Computed values

Within transition-state theory on HSE06-D3(BJ)//r²SCAN+rVV10, the reaction Ti(NMe2)3* → Ti(NMe2)2* + NMe2* (further dissociation; following Ti(NMe2)4 → Ti(NMe2)3* + NMe2*; the grafted Ti is bonded to three N of the surface) on bare β-Si3N4(0001) (calculated in a cell of 1.50 square nanometers) (remark: not checked against measurements; the saddle may be that of another motion) is found to have a log₁₀ of the barrier-crossing rate constant (s⁻¹) starting from the initial state at 100 °C of 4.6, a log₁₀ of the barrier-crossing rate constant (s⁻¹) starting from the initial state at 200 °C of 6.4, a log₁₀ of the barrier-crossing rate constant (s⁻¹) starting from the initial state at 300 °C of 7.5 and a log₁₀ of the barrier-crossing rate constant (s⁻¹) starting from the initial state at 400 °C of 8.4.

The reaction O-Co(C5H5)* + NH3 → O-Co(NH2)* + CpH (co-reactant's ligand exchange; following O-H* + CoCp2 → O-Co(C5H5)* + CpH; the grafted Co is bonded to one O and one OH of the surface) on hydroxylated α-cristobalite SiO₂(101) with 4.9 single silanols per nm² (cell cross-section 1.63 nm² parallel to the surface) was studied in transition-state theory on ωB97M-V//r²SCAN+rVV10 (remark: r2SCAN+rVV10 missed its lab check on barriers; a spin crossing wasn't calculated; the products lie above the transition state; the reference surface isn't in its lowest form), where its log10 k (s⁻¹) for barrier crossing from the adsorbed state, 100 °C equals -14.7, its log10 k (s⁻¹) for barrier crossing from the adsorbed state, 200 °C equals -9.1, its log10 k (s⁻¹) for barrier crossing from the adsorbed state, 300 °C equals -5.6 and its log10 k (s⁻¹) for barrier crossing from the adsorbed state, 400 °C equals -3.1.